PBE+D3(BJ) run on triclinic BiSb3Se2Te4 in P1, point defect Vac_Te[0] (site 1 of 4), supercell of 30 atoms finished: mean outward relaxation of the nearest neighbours around the defect = -0.180 Å, maximum host-atom displacement = 0.339 Å
DFT (PBE) run on trigonal SnGe5Si2 in P3m1, point defect Vac_Sn[0], supercell of 32 atoms finished: mean outward relaxation of the nearest neighbours around the defect = -0.520 Å, maximum host-atom displacement = 0.594 Å
DFT (PBEsol) run on tetragonal PaIr3 in P4/mmm, point defect Pa_Ir[0] (site 2 of 2), biaxial ε_∥ = +2.4% on (001), 32 atoms/cell finished: mean outward relaxation of the nearest neighbours around the defect = 0.058 Å, maximum host-atom displacement = 0.110 Å
DFT-LDA run on NiAs-type platinum monobismuthide, point defect Pt_Bi[0], supercell of 32 atoms finished: mean outward relaxation of the nearest neighbours around the defect = -0.106 Å, maximum host-atom displacement = 0.112 Å
DFT (PBEsol) run on cubic BaPtP in P213, point defect Vac_P[0], supercell of 24 atoms finished: mean outward relaxation of the nearest neighbours around the defect = 0.359 Å, maximum host-atom displacement = 0.364 Å
DFT (r2SCAN) run on HfSnGe2O8 in Cmm2, neutral Hf-on-Ge antisite (site 2 of 2), 24-atom cell finished: mean outward relaxation of the nearest neighbours around the defect = 0.114 Å, maximum host-atom displacement = 0.151 Å
DFT (PBE) run on tetragonal WMoO6 in P4mm, point defect Vac_O[0] (next to 1 Mo), supercell of 32 atoms finished: mean outward relaxation of the nearest neighbours around the defect = 0.529 Å, maximum host-atom displacement = 0.529 Å
DFT (PBEsol) run on tetragonal ScV4N5 in P4/mmm, point defect Va_N[0] (4-fold site), supercell of 30 atoms finished: mean outward relaxation of the nearest neighbours around the defect = -0.046 Å, maximum host-atom displacement = 0.163 Å
DFT (PBEsol) run on rhombohedral GeSi3 in R3, point defect Vac_Ge[0] (site 2 of 3), supercell of 24 atoms finished: mean outward relaxation of the nearest neighbours around the defect = -0.243 Å, maximum host-atom displacement = 0.483 Å
DFT-LDA run on rhombohedral WMoB4 in R3m, point defect Vac_Mo[0], supercell of 24 atoms finished: mean outward relaxation of the nearest neighbours around the defect = -0.032 Å, maximum host-atom displacement = 0.054 Å
DFT (PBE) run on hexagonal Tl3ClBr2 in P-6m2, point defect Vac_Cl[0], -2.4% biaxial epitaxial strain on (0001) (ordered-phase indexing), 24-atom simulation cell finished: mean outward relaxation of the nearest neighbours around the defect = -0.079 Å, maximum host-atom displacement = 0.151 Å
DFT (r2SCAN) run on triclinic InGa5N6 in P1, point defect Vac_Ga[0] (site 4 of 5), supercell of 24 atoms finished: mean outward relaxation of the nearest neighbours around the defect = 0.179 Å, maximum host-atom displacement = 0.212 Å
DFT (r2SCAN) run on hexagonal Ta2Nb3N5 in P-6m2, point defect Vac_N[0] (site 1 of 3), supercell of 40 atoms finished: mean outward relaxation of the nearest neighbours around the defect = 0.014 Å, maximum host-atom displacement = 0.024 Å
DFT (r2SCAN) run on trigonal SnSi2Ge3 in P3m1, point defect Si_Ge[0] (next to 3 Si and 1 Sn), supercell of 24 atoms finished: mean outward relaxation of the nearest neighbours around the defect = -0.033 Å, maximum host-atom displacement = 0.041 Å
DFT (PBE) run on HfZrC2 in R-3m, neutral C vacancy, 28-atom cell finished: mean outward relaxation of the nearest neighbours around the defect = 0.087 Å, maximum host-atom displacement = 0.088 Å
DFT (PBE) run on hexagonal lutetium disilicide, point defect Vac_Si[0], supercell of 36 atoms finished: mean outward relaxation of the nearest neighbours around the defect = -0.748 Å, maximum host-atom displacement = 0.748 Å
DFT (PBEsol) run on MgTiCo6C2 in P4/mmm, neutral C vacancy, 40-atom cell finished: mean outward relaxation of the nearest neighbours around the defect = -0.059 Å, maximum host-atom displacement = 0.180 Å
PBE+D3(BJ) run on hexagonal niobium disulfide (NbS2) in P63/mmc, point defect Vac_S[0], supercell of 24 atoms finished: mean outward relaxation of the nearest neighbours around the defect = 0.153 Å, maximum host-atom displacement = 0.363 Å
DFT (PBEsol) run on tetragonal ScAlN2 in P4/mmm, point defect Vac_Sc[0], supercell of 32 atoms finished: mean outward relaxation of the nearest neighbours around the defect = 0.041 Å, maximum host-atom displacement = 0.079 Å
DFT (PBEsol) run on trigonal BaCdSnH2 in P3m1, point defect Sn_Cd[0], supercell of 40 atoms finished: mean outward relaxation of the nearest neighbours around the defect = -0.272 Å, maximum host-atom displacement = 0.272 Å
DFT (PBEsol) run on tetragonal KFe2As2 in I4/mmm, point defect Vac_K[0], supercell of 25 atoms finished: mean outward relaxation of the nearest neighbours around the defect = -0.027 Å, maximum host-atom displacement = 0.114 Å
DFT (PBE) run on rhombohedral GaAlAsSb in R3m, point defect Vac_Ga[0], +0.8% biaxial epitaxial strain on (0001) (ordered-phase indexing), 28-atom simulation cell finished: mean outward relaxation of the nearest neighbours around the defect = -0.335 Å, maximum host-atom displacement = 0.420 Å
DFT (PBE) run on monoclinic TaNbO5 in P21/m, point defect Vac_O[0] (site 3 of 4), supercell of 28 atoms finished: mean outward relaxation of the nearest neighbours around the defect = -0.006 Å, maximum host-atom displacement = 0.440 Å
DFT (r2SCAN) run on trigonal Si3C in P3m1, point defect Vac_Si[0] (site 8 of 9), supercell of 36 atoms finished: mean outward relaxation of the nearest neighbours around the defect = -0.042 Å, maximum host-atom displacement = 2.133 Å
DFT (PBE) run on In4AlAs5 in Cm, neutral As vacancy (site 3 of 5), 30-atom cell finished: mean outward relaxation of the nearest neighbours around the defect = -0.315 Å, maximum host-atom displacement = 0.450 Å
DFT (PBE) run on monoclinic Al8P3As5 in Cm, point defect As_Al[0] (site 1 of 8), supercell of 32 atoms finished: mean outward relaxation of the nearest neighbours around the defect = 0.135 Å, maximum host-atom displacement = 0.171 Å
DFT (PBEsol) run on monoclinic Al3PAs2 in Cc, point defect Vac_Al[0] (site 2 of 3), supercell of 36 atoms finished: mean outward relaxation of the nearest neighbours around the defect = -0.166 Å, maximum host-atom displacement = 0.261 Å
DFT-LDA run on orthorhombic Pt10In2AsP in Pmmm, point defect P_In[0], supercell of 28 atoms finished: mean outward relaxation of the nearest neighbours around the defect = -0.026 Å, maximum host-atom displacement = 0.078 Å
DFT (PBEsol) run on monoclinic Sn2Ge7Si7 in C2, point defect Vac_Ge[0] (site 4 of 4), supercell of 32 atoms finished: mean outward relaxation of the nearest neighbours around the defect = -0.428 Å, maximum host-atom displacement = 1.154 Å
DFT (PBE) run on rhombohedral LiSr3SbO6 in R-3c, point defect Vac_Sr[0], supercell of 44 atoms finished: mean outward relaxation of the nearest neighbours around the defect = 0.149 Å, maximum host-atom displacement = 0.615 Å
DFT (PBEsol) run on trigonal In3AsSb2 in P3m1, point defect Vac_Sb[0] (site 2 of 2), supercell of 24 atoms finished: mean outward relaxation of the nearest neighbours around the defect = -0.287 Å, maximum host-atom displacement = 1.008 Å
DFT (PBE) run on GeSi11 in Cm, neutral Ge-on-Si antisite (site 7 of 11), 36-atom cell finished: mean outward relaxation of the nearest neighbours around the defect = 0.042 Å, maximum host-atom displacement = 0.045 Å